Q: What does PBEsol give for a neutral O interstitial in Sr4HfCoO8 (Cmmm) (28-atom cell, from the pure elements)?
A: The E_f is 0.27 eV.

Q: What does BLYP give for the MoZrSi (100) surface (Pnma, #62) (13.9-Å-thick slab)?
A: The work function Φ is 2.20 eV.

Q: What does HSE06+D3 give for Sr2TeBr2 (R-3m, #166)?
A: The volume is 37.7 Å³/atom.

Task: estimate the r2SCAN result for Hf3Ir3Co3AlIn2 (Imm2).
Answer: volume 15.8 Å³/atom

Q: What does r2SCAN give for a neutral Ge interstitial in SnGe5 (P21) (24-atom cell)?
A: The maximum atomic displacement in the host lattice is 1.463 Å.

Task: estimate the PET-OMat-S (machine-learned potential) result for an Ir atom occupying a Si lattice site (IrSi) in Hf3Si2 (P4/mbm, #127) (1 in every 12 substituted).
Answer: substitution energy E_sub 0.70 eV

Task: estimate the TM result for U2CrN3 (Immm) (remark: doubtful).
Answer: net magnetization 0.33 μB/atom

Task: estimate the PBEsol+D3(BJ) result for Cd4S3Se (Cm).
Answer: volume 25.2 Å³/atom

Task: estimate the PBEsol result for a neutral vanadium-site vacancy (v_V) in VCa2O3 (Immm, #71) (36-atom supercell, referenced to the pure elements).
Answer: E_f -0.42 eV

Q: What does HSE06 give for a neutral Ga-on-In antisite (site 3 of 4) in In4GaAl2N7 (Cm) (28-atom cell, from the pure elements)?
A: The E_f is -1.17 eV.

Task: estimate the LDA result for Sn2TiHf5Ge (Amm2, #38).
Answer: density of states within about 0.4 eV of the Fermi energy 0.552 states/eV per atom

Task: estimate the r2SCAN result for a neutral Te-on-As antisite in Pd7ZnAs2Te2 (I4/mmm) (24-atom cell, from the pure elements).
Answer: E_f 0.08 eV